Simulation summary

Cu4Hg2Ge2Te7S (P1) by SG4 (remark: doubtful: it includes the strain energy of another functional's geometry) → ΔH_mix relative to Cu2HgGeS4 (Pmn21) and Cu2HgGeTe4 (Pmn21) 10.67 meV/atom